Computed values

At the HLE17 level, monoclinic Be3 Pb1 S1 Se2 Te1 [Cm] shows a m$_{e}$* of 0.63 mₑ.
At the r2SCAN+D3(BJ) level, LaInSi [Pmmm] shows a calculated band gap of 0.00 eV.
At the HSE06 level, NiAgPb4 [P4/mmm, #123] shows a heat of formation of 0.09 eV/atom.
According to r2SCAN, In3P2As [P-3m1] (+1% uniaxial strain along [0001]) has a calculated band gap of 0.00 eV.
According to LDA, monoclinic Cu2 Ge1 O4 [C2/c] (+2.4% uniaxial deformation along [100], cell otherwise fixed) has a total magnetic moment per atom of 0.00 μB/atom.
According to r2SCAN, monoclinic S1 Sn4 Te3 [C2/m] has a volume per atom of 30.2 Å³/atom.
According to PBEsol+D3, monoclinic barium bismuth oxide [C2/m] (remark: doubtful: the gap is so narrow that the bands may be crossed or inverted) has a calculated band gap of 0.13 eV.
In the lab, unstrained MnAlGe (Cu2Sb type, P4/nmm) shows a saturation moment per atom of 0.567 μB. At the r2SCAN+rVV10 level, Cu2Sb-type manganese aluminum germanide (under uniaxial strain of -1% in the [001] direction) shows a total magnetic moment per atom of 0.78 μB/atom.